interstitial O in a-InGaZnO₄ cooled at a rate of 270 K ps⁻¹, at a site where it rests at charge 0 as a peroxide ion, with O bonded to Ga at 2.10 Å, In at 2.19 Å, Ga at 2.28 Å, and O bonded to In at 2.22 Å, In at 2.24 Å / HSE06 (remark: a learned potential made the glass; not checked against measurements, and a related check on crystals missed; a single hole may be bound too weakly; one site in one model; includes a lasting rearrangement of the glass) / E_c − ε(0/1-): 0.95 eV / E_c − ε(1-/2-): 1.38 eV / acceptor ionization energy (0/1-): 1.66 eV / ε(1-/2-) − E_v: 1.23 eV